DFT results

When trigonal Mn3Nb6O11 in #164 is calculated with r2SCAN+U, the one-dimensional r.m.s. amplitude of vibration of manganese atoms at 0 K is 0.043 Å, the one-dimensional r.m.s. amplitude of vibration of niobium atoms at 0 K is 0.030 Å and the one-dimensional r.m.s. amplitude of vibration of oxygen atoms at 0 K is 0.053 Å.
When monoclinic Cu3PSe3S in #8 is calculated with HSE06+SOC, the intrinsic electron or hole concentration at 600 K is 9.2e+14 per cm³ and the intrinsic electron or hole concentration at 900 K is 8.5e+16 per cm³.